DFT results

AgCuIn2Bi2 [No. 22] / BEEF-vdW / N(E) within ~0.2 eV of E_F 0.392 states/eV per atom
Li2InSbSe4 (100) surface [No. 119], 13.9 Å thin film / r²SCAN / N(E) within ~0.2 eV of E_F 0.032 states/eV per atom
YFeIrSi2 [No. 119] / r²SCAN / N(E) within ~0.2 eV of E_F 0.407 states/eV per atom
Pt5Ni7 (001) surface [No. 12], 16.4 Å thin film / HSE06 (remark: doubtful: the cells may be in different spin or electronic states, so their differences needn't come from the stated change) / N(E) within ~0.2 eV of E_F 0.261 states/eV per atom / spin polarization around the Fermi energy -22.05 % / maximum spin magnetic moment on a single atom 1.421 Bohr magnetons
PdTe5 (100) surface [No. 10], 20.3 Å thin film / r2SCAN+SOC / N(E) within ~0.2 eV of E_F 0.457 states/eV per atom
RuRh5Al6 [Immm], (001) surface, 6.3 Å film / optB88-vdW (remark: doubtful) / N(E) within ~0.2 eV of E_F 0.448 states/eV per atom
BaPdSiGe2 (100) surface [No. 107], 4.5 Å thin film / PBEsol / N(E) within ~0.2 eV of E_F 0.658 states/eV per atom
Hf2ZrNi (001) surface [No. 62], 8.6 Å thin film / r²SCAN / N(E) within ~0.2 eV of E_F 0.959 states/eV per atom